Calculated properties

formula, symmetry, method, formation energy from the elements [eV/atom]
Na2HgSe2, "I4/mmm, no. 139", r²SCAN+rVV10, -0.8
Nb2CoSi2, Immm, r2SCAN, -0.7
Pu2F5, "C2/c, no. 15", r2SCAN, -4.0
Cu2CoFe3(PO4)6, "R3, no. 146", r²SCAN+U, -1.9
Ho2Cu2O5, Pna21, r2SCAN, -2.5
Ca3La2Pt2, C2/m, r2SCAN, -0.7
Ca2Co7P4, "Pmn21, no. 31", r2SCAN, -0.6
MgMoPt6, P4/mmm, r2SCAN, -0.5
Sc4SnC2As, "P-6m2, no. 187", r2SCAN, -0.9
PdPt2Zn, "P4/mmm, no. 123", r2SCAN, -0.3
Li3MnTi2S6, "C2/m, no. 12", r2SCAN, -1.5
Cu6Zn5Si, "Cmmm, no. 65", r2SCAN, -0.1